First-principles data

otherwise H-covered 4H-SiC(000-1) with bilayer steps, reaction Cl* + H* → HCl(g) (recombinative desorption) at two neighbouring atoms of a step's edge (Si-Cl and Si-H), 2.62 nm² cell | r2SCAN+rVV10 (remark: this method missed its lab check on barriers; a spin crossing wasn't calculated; no saddle was found) | activation barrier: 4.14 eV
gaseous AsO2Cl⁺, doublet, cation of: chlorodioxoarsenic | ωB97X-D3(BJ) | harmonic wavenumber (mode 1 of 6 in ascending order): 182 cm-1 | harmonic wavenumber (mode 2 of 6 in ascending order): 204 cm-1 | harmonic wavenumber (mode 3 of 6 in ascending order): 231 cm-1 | harmonic wavenumber (mode 4 of 6 in ascending order): 522 cm-1 | harmonic wavenumber (mode 5 of 6 in ascending order): 779 cm-1 | harmonic wavenumber (mode 6 of 6 in ascending order): 1110 cm-1
diamond (C), substitutional I dopant, q = +1, defect density 1×10²⁰ cm⁻³, without phonon-carrier scattering | HSE06 (partly with r2SCAN force constants) + T-matrix and Boltzmann transport (remark: the same calculation in r2SCAN missed its lab check on dopants that give free carriers; from a small supercell, whose images affect the defect strongly; the force constants are rough) | mean phonon-defect scattering rate from the mass change alone (4 THz): 7.0 ns⁻¹ | mean phonon-defect scattering rate from the mass change alone (6 THz): 140 ns⁻¹ | mean phonon-defect scattering rate from the mass change alone (8 THz): 900 ns⁻¹ | mean phonon-defect scattering rate from the mass change alone (12 THz): 100 ns⁻¹ | mean phonon-defect scattering rate from the mass change alone (16 THz): 60 ns⁻¹ | mean phonon-defect scattering rate from the mass change alone (24 THz): 75 ns⁻¹
decomposition of adsorbed Al(N(CH3)2)3Cl to adsorbed Al(N(CH3)2)2Cl and adsorbed N(CH3)2 on Al3Ti(110) with Al termination | optB88-vdW//rev-vdW-DF2 (remark: the same calculation in rev-vdW-DF2 missed its lab check) | activation barrier from the adsorbed reactant: 0.51 eV
vacuum-separated Hf0.5Zr0.5O2 (011) slab containing 8 cation planes and constructed from the non-centrosymmetric orthorhombic structure (space group Pca2_1), polar axis along c, alternating Hf and Zr planes, 1 H2O adsorbed per 37 Å² surface cell on each side | r2SCAN+rVV10 (remark: not checked against measurements) | energy of the crystal that it was cut from relative to the bulk monoclinic (P21/c) phase: 38.7 meV per cation
reactant complex of the gas-phase oxidative addition MoCp(CO)(NO) + SiH2Cl2 → Mo(SiH2Cl)CpCl(CO)(NO), multiplicity: singlet | ωB97X-D3(BJ) | Si-Cl distance (bond that the reaction breaks): 2.08 Å | Si-Cl Mayer bond order (bond that the reaction breaks): 1.08 | Mo-Si distance (bond that the reaction forms): 2.43 Å | Mo-Si Mayer bond order (bond that the reaction forms): 0.84 | Mo-Cl distance (bond that the reaction forms): 3.67 Å | Mo-Cl Mayer bond order (bond that the reaction forms): 0.04
AlN in the NaCl (B1) structure containing 4.17% magnesium and 4.17% tin on the metal sites, zero stress, one Al44Mg2Sn2N48 special quasirandom structure (SQS) | HSE06 on r2SCAN+rVV10 geometries (remark: not checked against measurements) | highest filled level relative to the wurtzite phase's (aligned at the anions): 0.71 eV | lowest empty level relative to the wurtzite phase's (aligned at the anions): 0.99 eV
bare a-InGaZnO4, C atom (bonded to 2 H, O and C; C-O 1.41 Å, C-C 1.51 Å; one of 3 alike) of intact adsorbed Si(OEt)4, θ = 0.86 nm⁻² | r2SCAN ΔSCF on r2SCAN+rVV10 geometries (remark: not checked against measurements; one small patch, and a learned potential made the glass; at best metastable, as a reacted form is lower) | core-level C 1s binding-energy shift (relative to C bonded to 2 H, O and C in gaseous Si(OEt)4): -0.03 eV | initial-state part of the C 1s shift (relative to C bonded to 2 H, O and C in gaseous Si(OEt)4): 0.95 eV | final-state (screening) part of the C 1s shift (relative to C bonded to 2 H, O and C in gaseous Si(OEt)4): -0.98 eV
Co(CH3NC(CH2)NCH3)(Me-amd) adsorbed on Si-terminated CoSi2(111), Me-amd: N,N'-dimethylacetamidinate | r2SCAN+rVV10//rev-vdW-DF2 (remark: the same calculation in rev-vdW-DF2 missed its lab check) | formation energy (against Co(s), CH4(g), NH3(g) and H2(g)): 7.65 eV
bare AlN(10-10), band of the umbrella of CH3 bonded to N (mixed with the antisymmetric deformation of CH3 bonded to N; antisymmetric deformation of CH3 bonded to Si; the higher in wavenumber of 2 such; one mode per cell) at the reacting site after the step SiMe3(NMe2) → SiMe3* + NMe2*, supercell cross-section 0.9 nm² | GGA-PBEsol (remark: the product may have lower forms) | harmonic wavenumber: 1382 cm-1
SiH3(NiPr2)(ads) on clean Co(0001), molecular adsorption, coverage 1.19 nm⁻² | rev-vdW-DF2 (remark: the same calculation in r2SCAN+rVV10 missed its lab check; at best metastable, as a reacted form is lower in r2SCAN+rVV10) | adsorption energy (negative if bound): -0.74 eV
La7Os4C9 in C2/m, r²SCAN geometry, b < c < a setting | PBEsol + Boltzmann transport with a constant relaxation time (remark: the same calculation in r2SCAN missed its lab check on Hall coefficients for a constant mean free path) | ordinary weak-field Hall coefficient at 295 K (negative if electron-like) (averaged over directions): 11.6 ×10⁻¹⁰ m³/C
gas-phase reaction TaBr5 → TaBr4 + Br | a collision-limit estimate on ωB97M-V//PBE0-D3(BJ) with Lindemann falloff (remark: not checked against measurements) | log10 of an upper bound on the rate constant in s⁻¹ (300 °C, in 100 Pa of N2): -5.7
amorphous Ga-Zn oxide (Ga:Zn = 1:1), O atom (bonded to 4 Zn at 1.92 to 2.04 Å), defect-free, quenched sample 2 | r2SCAN with semicore states (remark: such values missed their lab check; a learned potential made the glass) | quadrupole coupling C_Q of ¹⁷O: 3.07 MHz
diamond-cubic Ge in Fd-3m, Mg interstitial defect, chemical potentials referenced to the elemental phases | rev-vdW-DF2 with HSE06 band edges (remark: an unsure finite-size correction; a lower state may be missing; not checked against measurements) | formation energy with Fermi level in mid gap: 1.85 eV | most stable charge with Fermi level in mid gap: 2 e
NiAl in Pm-3m, under equibiaxial tensile strain in the (111) plane, relaxed along the normal | r²SCAN | stiffness of the softest long-wavelength acoustic wave (at 6% biaxial strain): 20.3 GPa | stiffness of the softest long-wavelength acoustic wave (at 8% biaxial strain): 16.0 GPa